First-principles data

* AgCu4Ta3O12 (space group P-1), temperature: 300, mass of: Ag, mass: 209.0: Boltzmann equation in r²SCAN+U, with Ag's mass set to 209 (remark: without scattering by spins) directionally averaged κ_L at 300 K from the r2SCAN+U phonon BTE with one element's mass altered 3.22 W m⁻¹ K⁻¹, largest principal value of the r2SCAN+U BTE lattice thermal conductivity tensor at 300 K after mass substitution on one element 3.68 W m⁻¹ K⁻¹, smallest principal value of the lattice thermal conductivity tensor at 300 K from the Boltzmann transport equation with r²SCAN+U and a modified mass for one element 2.79 W m⁻¹ K⁻¹, r²SCAN+U Boltzmann-transport phonon thermal conductivity anisotropy factor (maximum/minimum) at 300 K with one element's atomic mass altered 1.32, average isotopically pure lattice thermal conductivity at 300 K (BTE, r2SCAN+U, atomic mass of one element modified) 3.24 W m⁻¹ K⁻¹, κ_lat(300 K) along the a axis from the BTE with r2SCAN+U force constants and mass substitution on one element 3.20 W m⁻¹ K⁻¹
* GaScS₃ (space group Cc): r2SCAN D_calc 2.97 g cm⁻³, signed distance to the hull of all other phases (positive above) 78 meV atom⁻¹, cohesive energy 4.57 eV atom⁻¹
* zinc-blende indium monoantimonide: r²SCAN's bands fitted to HSE06's (with spin-orbit coupling) band gap E_g used in the calculation (HSE06 including spin–orbit interaction, overlap counted as negative) 0.12 eV
* PbPTe₃ (space group R3̄): HSE06+D3 calculated minimum direct energy gap 1.32 eV, D_calc 6.60 g cm⁻³, signed distance to the hull of all other phases (positive above) 93 meV atom⁻¹; vs measured: PbPTe3 (phase not stated): density 6.73 g/cm³
* La₄ON₂ (space group R3̄m): r²SCAN, from the optical spectrum ω_p,intra 3.29 eV
* Zn₆Ge₅SiAs₁₂ (space group I4̄): HSE06, with r²SCAN's spin-orbit correction calculated photodiode E_g 0.89 eV
* Ti₂Mg₃Sc₂B₁₂N (space group R3m): r2SCAN heat of formation -0.75 eV atom⁻¹
* SrHo2Te3 (space group P-3m1): r2SCAN current spin polarization P (majority minus minority) 0.00 %, minimum plasma energy ħω_p over all directions 1.35 eV, highest Drude plasma frequency along any direction 3.49 eV, resistivity–mean free path product 32.8 10⁻¹⁶ Ω m², ρλ along the best axis 23.8 10⁻¹⁶ Ω m², ρ × λ (worst-case axis) 136.4 10⁻¹⁶ Ω m²
* ordered Ba₀.₅Ca₀.₅NiH₃ (space group Fm3̄m): PBEsol magnetic moment 0.00 Bohr magnetons per atom
* Ga₂Er₇Si₆ (space group Immm): r²SCAN+rVV10 (remark: 4f moments left out) magnetic moment 0.00 Bohr magnetons per atom
* A15 Ta₃Ge (110) surface (space group Pm3̄n): r2SCAN WF 4.40 eV
* HfBa₂Te₂Se₂ (space group Pbam): r²SCAN+rVV10 heat of formation -1.83 eV atom⁻¹
* pyrite-type nickel diselenide: HSE06 calculated minimum direct energy gap 1.60 eV
* TlPd (space group P6₃/mmc): r2SCAN heat of formation -0.08 eV atom⁻¹
* ZnCu₆Pd (space group Fm3̄m): r2SCAN volume per atom 12.2 Å^3/atom
* ordered K₀.₅Na₀.₅AuO₂ (space group C2/m), temperature: 300: Boltzmann equation in the hybrid HSE06 average κ_L at 300 K (HSE06, BTE) 9.17 W m⁻¹ K⁻¹, κ_L along the lowest-κ_L direction (HSE06, 300 K) 1.22 W m⁻¹ K⁻¹, κ_lat anisotropy (most conductive over least conductive direction) at T = 300 K in HSE06 19.4, mean relative phonon linewidth at 300 K (HSE06) 3.9 %, HSE06 BTE fraction of phonon thermal conductivity arising from intermode tunneling at 300 K 2.75 %
* ZrSnO4 (space group Cmmm): r²SCAN, at 300 K with vibrations vibrationally corrected r²SCAN volume at 300 K 12.60 Å^3/atom
* Ba3Zn7O10 (space group Pmmm): r2SCAN magnetic moment 0.00 Bohr magnetons per atom
* Lu₂SrH₄O₂ (space group P3̄m1): r²SCAN, without spin-orbit coupling, over all directions electron band mass 0.89 m₀
* Co₂TeO₃F₂ (space group Pnma): r²SCAN+U shear modulus G 44 GPa, E 111 GPa
* SnGaAgSiP₄ (space group I4̄), temperature: 300, grain: 50: r2SCAN c-axis phonon thermal conductivity κ_ph at T = 300 K (Boltzmann transport equation, r²SCAN meta-GGA) 14.17 W m⁻¹ K⁻¹, κ_L/κ_L,bulk for a grain size of 50 nm (r2SCAN, 300 K) 22 %
* Rh₃V (space group Pm3̄m): r2SCAN shear modulus G 170 GPa, E 425 GPa
* Al₅Mn₄Si₃ (space group P4mm): r²SCAN+rVV10 (remark: the magnetic order is undecided) magnetic moment 0.19 Bohr magnetons per atom
* In₃ZnZr₂ (space group Cmmm): r2SCAN magnetic moment 0.00 Bohr magnetons per atom